wurtzite-type GaN with magnesium substituted on 25% and zirconium on 25% of the cation sites, zero stress, single Ga24Mg12Zr12N48 SQS, homogeneous polarization switching via the nonpolar h-BN-like phase
functional: PBEsol
remark: the same calculation in r2SCAN+rVV10 missed its lab check; real films switch at far lower fields
intrinsic coercive field from the maximum slope of the switching path, forward: 10.5 MV/cm
intrinsic coercive field from the maximum slope of the switching path, backward: 11.4 MV/cm

shandite Tl2Rh3S2, geometry optimized at the r²SCAN level
functional: PBEsol
areal ballistic conductance for transport normal to the (0001) plane: 0.417 ×10¹⁵ S/m²
areal ballistic conductance for transport normal to the (10-10) plane: 0.370 ×10¹⁵ S/m²
areal ballistic conductance for transport normal to the (11-20) plane: 0.367 ×10¹⁵ S/m²
areal ballistic conductance for transport normal to the (10-11) plane: 0.390 ×10¹⁵ S/m²

H–Cu pair (neutral atoms, isolated), lowest state identified, negative values mean the copper end is negative
functional: scalar-relativistic r2SCAN
μ at 0.6 Å separation: 1.25 D
μ at 0.7 Å separation: 1.40 D
μ at 0.8 Å separation: 1.56 D
μ at 0.9 Å separation: 1.71 D
μ at 1 Å separation: 1.85 D
μ at 1.1 Å separation: 1.97 D

H-passivated Si(001)-2×1, except at the reaction site, with a single subsurface P atom just below that site, reaction SiHCl3(g) → SiHCl2* + Cl* (dissociative adsorption) at the two atoms of one dimer (bare Si and bare Si), slab model with a 2.36 nm² lateral cell
functional: HSE06-D3(BJ)//r2SCAN+rVV10
remark: not checked against measurements
adsorption energy prior to reaction, negative for binding: -0.57 eV

In-Ga-O in the amorphous phase (In:Ga at. ratio 1:1), O atom (bonded to 2 In and 2 Ga; 3.37 Å from the defect) at an O vacancy (charge 0; the missing O was bonded to 1 In and 2 Ga; nearest metals Ga at 1.6 Å, In at 1.6 Å, Ga at 2.7 Å, Ga at 3.0 Å and In at 3.2 Å)
functional: r2SCAN
remark: such values missed their lab check; a learned potential made the glass
¹⁷O QCC (C_Q): 2.47 MHz
electric field gradient asymmetry parameter: 0.81

AlN [P63mc], Al knock-on, hexagonal wurtzite lattice, struck atom bound to 4 nitrogen atoms, cell of 192 atoms at 0 K, knocked in the [0.91 -0.22 -0.69 -1] direction, 48° from heading straight for a bonded atom, initial line of flight missing the nitrogen atom 4.3 Å ahead by 0.9 Å
functional: r2SCAN molecular dynamics
maximum excursion d_max of the primary knock-on atom (PKA) following a recoil of 11.9 eV: 1.63 Å
maximum excursion d_max of the primary knock-on atom (PKA) following a recoil of 14.3 eV: 1.94 Å
maximum excursion d_max of the primary knock-on atom (PKA) following a recoil of 17.2 eV: 2.39 Å
maximum excursion d_max of the primary knock-on atom (PKA) following a recoil of 20.6 eV: 2.72 Å
maximum excursion d_max of the primary knock-on atom (PKA) following a recoil of 24.8 eV: 2.99 Å
maximum excursion d_max of the primary knock-on atom (PKA) following a recoil of 29.7 eV: 3.20 Å

B adatom overlayer on Ru(10-11), slab area 0.93 × 10⁻¹⁴ cm² per cell
functional: r2SCAN+rVV10//rev-vdW-DF2
average formation energy per adsorbate with respect to BH3 and H2 gases, 22.7 adsorbates/nm²: -1.47 eV
average formation energy per adsorbate with respect to BH3 and H2 gases, 23.8 adsorbates/nm²: -1.46 eV

Si substituting for Al at the coincidence interface of Al3Sc(111) with N-terminated WC-type TaN(0001), substituting on the most compressed Al site, one solute atom per 0.87 nm², matched at 1:4 surface cells, rotated by 0°, TaN strained by -1.6% and -1.6%
functional: r2SCAN
remark: not checked against measurements; an idealized interface, with no sites tried inside the TaN
solute binding energy relative to a substitutional site in bulk Al3Sc, negative if bound: 1.27 eV

Bi_Sn defect in a free-standing 1T-SnSe2 monolayer
functional: HSE06
remark: such sites, shapes and spins missed their lab check
net magnetic moment from spin at q = +2: 1 μ_B
d_NN(Bi–Se), q = +2: 2.71 Å
Bader charge on Bi (q = +2): 1.11 e
net magnetic moment from spin at q = +1: 0.0 μ_B
d_NN(Bi–Se), q = +1: 2.73 Å
Bader charge on Bi (q = +1): 1.14 e

SiO2/Ge(001), Si atom (bonded to 4 O at 1.59 to 1.63 Å; 5.7 Å into the amorphous SiO2 from the interface) in a stack
functional: r2SCAN ΔSCF on HSE06 geometries
remark: atoms' shifts narrowly missed their lab check; one small model of the interface; the frozen core made Si's shifts 12% too large in test molecules
Si 2p binding energy shift relative to the average inside the amorphous SiO2: -0.15 eV

bare Re(0001), etch step XeF2(g) → F (on 1 Re) + XeF (on 3 Re) (XeF2 breaking its Xe-F bond), 1.05 nm² cell
functional: rev-vdW-DF2//r2SCAN+rVV10
remark: not checked against measurements
reaction energy referenced to the separated reactants: -2.42 eV

a-SiO2 with a surface OH coverage of 4.1 per nm², ZrCl4 adsorbed on a full inhibitor layer of (dimethylamino)trimethylsilane (bound by SiMe3(NMe2) + H* → SiC3H9* + C2H7N; 2.8 per nm²), 1.45 nm² of surface per supercell
functional: HSE06-D3(BJ)//r2SCAN+rVV10
remark: not checked against measurements; one patch of a glass that a learned potential made; the slab has a lower form
adsorption energy for molecular (undissociated) adsorption, negative if favorable: -0.70 eV

In diffusion in bulk fcc Cu
functional: PBEsol
remark: the same calculation in r2SCAN missed its lab check
E(substitutional In) − E(most stable In state there): 0.00 eV
energy of the In_Cu–V_Cu pair relative to the most stable In state there: 0.96 eV

In–La pair (neutral atoms, isolated), lowest-energy state found, zero impact parameter, as a function of c.m. collision energy
functional: scalar-relativistic LDA
remark: not checked against measurements
r_min(E = 1 eV): 2.194 Å
r_min(E = 3 eV): 2.068 Å
r_min(E = 10 eV): 1.843 Å
r_min(E = 30 eV): 1.578 Å
r_min(E = 100 eV): 1.256 Å
r_min(E = 300 eV): 0.993 Å

gaseous MeCp, name: methylcyclopentadienyl radical
functional: ωB97M-V//ωB97X-D3(BJ)
adiabatic electron affinity: 1.60 eV

an O vacancy in amorphous In2O3, 180-atom sample no. 5
functional: r2SCAN + transition-state theory
remark: a learned potential made the glass; not checked against measurements
E_a from an Arrhenius fit of the defect diffusivity over 100–400 °C, charge state +2: 1.13 eV
log₁₀(D₀ / cm² s⁻¹) for charge state +2, 100–400 °C: -1.2